DFT results

Calculations on an O atom (neighbours Ga at 1.85 Å (which has 4 O), Ga at 1.96 Å (5 O), In at 2.16 Å (5 O)) in amorphous InGaZnO4 (defect-free, quenched sample 1, 1 eV broadening, energy scale calibrated to ZnO's measured peak) with r²SCAN with a full core hole (remark: such values missed their lab check; a learned potential made the glass) yield an onset of the O K-edge absorption (where the cross-section reaches 0.25 Mb) of 532.38 eV, a centroid of the O K-edge absorption (over 528 to 548 eV) of 538.58 eV, a peak energy of the O K-edge absorption (1st of 2 peaks) of 534.2 eV and a peak energy of the O K-edge absorption (2nd of 2 peaks) of 543.3 eV.